Cu2MnSiSe4 (space group #31) was studied in r2SCAN+rVV10, where its max. atomic spin moment ms equals 4.388 μ_B.
Within r2SCAN+rVV10, BaPdNiO4 (space group #74) is found to have a max. atomic spin moment ms of 1.633 μ_B.